Calculated properties

crystal  space group  case  method  remark  result
e + Sn(NCO)₄ → NCO + Sn(NCO)₃+ + 2e (dissociative ionization, gas phase)  -  -  ωB97M-V//ωB97X-D3(BJ)  not checked against measurements  thermochemical threshold energy at 0 K 12.12 eV
short-circuited Co(0001)/wurtzite Al₀.₇₅Sc₀.₂₅N(0001)/Co(0001) capacitor  -  8 cation planes thick, ordered alloy with zigzag chains of the rarer cation, hcp Co strained to fit the film, abrupt single-domain model, at the interface that the polarization points away from  r²SCAN+rVV10  not checked against measurements; an electrode reconstructed  areal density of contacts from the film's N to the electrode's Co 19.5 per nm²; shortest length of contacts from the film's N to the electrode's Co 2.09 Å; mean length of contacts from the film's N to the electrode's Co 2.13 Å; areal density of contacts from the film's Al to the electrode's Co 13.9 per nm²; shortest length of contacts from the film's Al to the electrode's Co 2.62 Å; mean length of contacts from the film's Al to the electrode's Co 2.71 Å
InGaZnO₄ (amorphous, low density, 5.53 g/cm³)  -  In atom (bonded to 5 O at 2.01 to 2.21 Å), pristine, quenched model 7  HSE06 on r²SCAN geometries  such values missed their lab check, which had only other elements; a learned potential made the glass  quadrupole coupling C_Q of ¹¹⁵In 102 MHz
a-SiCN:H with 21 at.% H (modeled as Si₄₆N₃₂C₂₆H₂₈)  -  reaction Si-H + H2O → Si-OH + H2 of one molecule with one Si-H bond, for cleavage of one typical Si–H bond of length 1.48 Å, Si center bound to 1 H, 1 N and 2 C, departing H bound to 1 Si  PBE0-D3(BJ) on r²SCAN+rVV10 geometries  the same calculation in r2SCAN+rVV10 missed its lab check on reaction energies; the glass is a bond-switching model; this glass's gap and easiest reactions may be those of defects  reaction energy (from the free gas and the empty glass, with the by-product removed to the gas, negative if favourable) -0.70 eV
single Mo adatom on monolayer MoS2 under 1.5% of biaxial tension  -  -  r²SCAN+rVV10  this method missed its lab check on metal adatoms; the adatom is metastable, as it's lower once it enters or rearranges the surface  adsorption energy from the free atom (negative if bound) -1.327 eV
Ca-Si co-doped wurtzite AlN with 25% Ca and 25% Si on the cation sites  -  zero external stress, random alloy modelled by one Al₂₄Ca₁₂Si₁₂N₄₈ SQS, no domain walls  LDA  not checked against measurements; functionals disagree widely  piezoelectric constant e33 1.44 C/m²
aluminum-doped tetragonal Hf₀.₅Zr₀.₅O₂ (space group P42/nmc) with Al on 6.25% of its cation sites and compensating vacancies on 1.56% of its O sites  -  epitaxially strained to the (111) plane of the polar phase at -2% biaxial strain, in its own lowest-energy orientation, single Hf₁₅Zr₁₅Al₂O₆₃ SQS  LDA  the same calculation in r2SCAN+rVV10 missed its lab check; the tetragonal cell is distorted, and is tetragonal only on average  mean static permittivity (at fixed strain) 33.3; static permittivity normal to the film (at fixed strain, with its fourfold axis at about 55° to the film's normal) 35.9; lowest principal static permittivity (at fixed strain) 19.9; middle principal static permittivity (at fixed strain) 38.6; highest principal static permittivity (at fixed strain) 41.4
HfO2/SiO2 on Si0.75Ge0.25(001) strained to Si  -  O atom (bonded to 3 Hf at 1.97 to 2.27 Å; 3.6 Å into the amorphous HfO2 from the SiO2/HfO2 interface nearest the channel's lower face) in a stack  PBEsol ΔSCF on HSE06 geometries  atoms' shifts narrowly missed their lab check; one small model of the interface; the alloy is an ordered stand-in; a final state kept from drawing electrons into an empty level; includes this model's interface dipole  core-level O 1s binding-energy shift (relative to the mean line inside the amorphous SiO2 on the channel's upper face) -1.28 eV; initial-state part of the O 1s shift (relative to the mean line inside the amorphous SiO2 on the channel's upper face) 0.02 eV; final-state (screening) part of the O 1s shift (relative to the mean line inside the amorphous SiO2 on the channel's upper face) -1.30 eV
AlN (aluminum nitride)  P6₃mc  wurtzite-type, stretched along [21̄1̄0] with transverse and shear stresses relaxed to zero  r2SCAN  not checked against measurements  engineering tensile strain at the peak stress 17.5 %
zirconium–oxygen bond rupture by H₂O₂ in water, with the oxygen–oxygen bond preserved, for the Zr(OH)₃–OSi(OH)₃ cluster representing zirconium silicate  -  plus 3 explicit H2O, etchant conc. 1 M, route beginning with attachment of the incoming group to the metal  ωB97M-V/SMD//B3LYP-D4  this method missed its lab check; the change with temperature is unreliable; the metal has fewer neighbors than in many solids, so may react far more easily than its film; the metal may hold too few waters; ωB97M-V's barriers on metals are below measured ones; forms with a further bridge, which can be much lower, were left out  Gibbs energy barrier at 80 °C (largest rise from the reactants or any minimum reached first) 46.2 kJ/mol; log10 of the Eyring rate per bond in s⁻¹ (80 °C, 1 mol/L of etchant) 6.0
Si-doped m-ZrO₂ (P21/c, 6.25% of cation sites) with layer-by-layer dopant filling of adjacent cation planes normal to the polar phase's c axis  -  supercell of Zr₃₀Si₂O₆₄, σ_ij = 0 for all components  HSE06  not checked against measurements  mean optical permittivity 4.40
Mo (molybdenum)  Im3̄m  [111] compression with full transverse and shear relaxation  r2SCAN  -  volume change (at 0.8% compressive strain) -0.3 %; volume change (at 2% compressive strain) -0.7 %; volume change (at 4% compressive strain) -1.4 %; volume change (at 6% compressive strain) -2.1 %; volume change (at 8% compressive strain) -2.9 %; volume change (at 10% compressive strain) -3.6 %
tetragonal (P42/nmc) HfO₂ doped with 75 at.% Zr (cation basis)  -  no applied stress, one SQS realization with cell contents Zr₂₄Hf₈O₆₄  r²SCAN+rVV10  -  mean Born effective charge of Zr 5.43 e; mean Born effective charge of Hf 5.35 e; mean Born effective charge of O -2.70 e
clean tungsten (110) surface  -  (cyclopentadienyl)trimethoxohafnium adsorbed on a full inhibitor layer of (dimethylamino)trimethylsilane (bound by SiMe3(NMe2) → SiC5H14N* + ½ H2; 2.0 per nm²), less one molecule per cell,, supercell area of 1.48 nm²  transition-state theory on optB88-vdW//r²SCAN+rVV10  not checked against measurements; with estimated vibrations  Arrhenius activation energy of molecular desorption (250 °C) 3.04 eV; log10 of the rate constant of molecular desorption in s⁻¹ (150 °C) -11.9; log10 of the rate constant of molecular desorption in s⁻¹ (250 °C) -4.9; log10 of the rate constant of molecular desorption in s⁻¹ (350 °C) -0.2
oxygen-deficient antipolar Pbca Hf₀.₅Zr₀.₅O₂ with cation fractions of 3.12% Y and 3.12% Ga compensated by vacancies at 1.56% of the oxygen positions  -  no applied stress, one SQS realization with cell contents Hf₁₅Zr₁₅YGaO₆₃  PBEsol  not checked against measurements  energy relative to the polar Pca21 phase -12.1 meV per formula unit
reaction SiH₂(SiH₃)-SiH₃ + HF₂⁻ (Si-Si cleavage, aqueous, Si cluster model)  -  explicit solvation by 3 further H2O, 1 mol dm⁻³ etchant, by an associative mechanism  r²SCAN-D4/SMD//B3LYP-D4  this method missed its lab check; no saddle was found, so a constrained structure stands in for it  Gibbs energy of the second transition state relative to the separated reactants (Si-Si breaks, 25 °C) 108.8 kJ/mol
Si dangling bond (three O back bonds) near the interface of SiO₂ with the polar faces of 4H-SiC  -  4.6 Å into the amorphous SiO2 from interface 1, the Si face, (0001), of 4H-SiC against SiO2, total charge 0, reaction: Si• + H2O → Si-OH + H  r²SCAN+rVV10  one path at one site in one model; a higher saddle may be missing; more than one step, with one saddle converged; not checked against measurements  energy of the transition state relative to the neutral dangling bond alone and H2O in the gas 0.13 eV
amorphous In-Zn-O with In:Zn = 5:1  -  In atom (bonded to 5 O; 3.80 Å from the defect) at an O vacancy holding two H (charge +2; as one H on metal and a hydroxyl; the missing O was bonded to 4 In and 1 Zn; nearest metals Zn at 2.0 Å, In at 2.3 Å, In at 2.6 Å, In at 2.7 Å and In at 2.8 Å)  r2SCAN  such values missed their lab check, which had only other elements; a learned potential made the glass  quadrupole coupling C_Q of ¹¹⁵In -274 MHz; field-gradient asymmetry η 0.89
β-Si3N4(0001) with 6.0 NH2 and 6.0 NH per nm²  -  reaction N-Hf(C5H5)(NMe2)2* + NH3 + NH3 → N-Hf(C5H5)(NH2)(NMe2)* + HNMe2 + NH3 (co-reactant's ligand exchange; following N-H* + HfCp(NMe2)3 → N-Hf(C5H5)(NMe2)2* + HNMe2; the grafted Hf is bonded to one NH of the surface), 1.50 nm² cell  ωB97M-V//r²SCAN+rVV10  r2SCAN+rVV10 missed its lab check on barriers  activation barrier (from the adsorbed state) 1.04 eV; transition-state energy (relative to the separated reactants) 0.26 eV; reverse barrier (from the adsorbed products) 0.64 eV
the aqueous equilibrium [Pb(H2O)6]²⁺ + C2H4NO2⁻ ⇌ [Pb(C2H4NO2)(H2O)3]⁺ + 3 H2O  -  ligand, in any protonation state: glycinate  ωB97M-V/SMD//B3LYP-D4 with 12 explicit outer waters  this method missed its lab check; the method's mean absolute error on like measurements is 1.8 log units  log10 of the binding constant at 25 °C 6.0; standard Gibbs energy of reaction at 25 °C -34.3 kJ/mol
bare TiN(100)  -  reaction RuCp2 → C10H9Ru* + H* (by C-H scission, on the surface's metal atoms; RuCp2 = bis(cyclopentadienyl)ruthenium) at a full inhibitor layer of trimethoxy(propyl)silane (bound by Si(nPr)(OMe)3 → SiC5H13O2* + CH3O*; 1.7 per nm²), 1.78 nm² cell  r²SCAN+rVV10  not checked against measurements  reaction energy (from the separated reactants to the adsorbed products) 1.81 eV
wurtzite AlN with Sc on 33.3% of the cation sites  -  (0001) film at -1% biaxial strain, one quasi-random Al32Sc16N48 cell  HSE06 on r²SCAN+rVV10 geometries  this method missed its lab check  computed band gap (counting any defect levels) 4.79 eV
amorphous In-Ga-O with In:Ga = 1:5  -  O atom (bonded to 3 Ga; 2.76 Å from the defect) at interstitial H (charge -1; as a hydroxyl; nearest metals Ga at 2.5 Å, In at 2.5 Å, Ga at 2.5 Å, Ga at 2.8 Å and In at 2.9 Å)  LAK on r²SCAN geometries  such values missed their lab check; a learned potential made the glass; metals trap two of the electrons, and in HSE06 such forms are almost never as stable as charge +1  quadrupole coupling C_Q of ¹⁷O 5.25 MHz
bare Cu(100) substrate  -  ordered monolayer of the thiol C12H26S (R-SH → RS* + ½ H2, R = dodecyl), molecular coverage 3.94 nm⁻², 1 per periodic cell  r²SCAN+rVV10 on rev-vdW-DF2 geometries  not checked against measurements; without the metal adatoms that real thiolates bind  reaction energy per molecule (from the uncoated surface and the gas, negative if favourable) -2.70 eV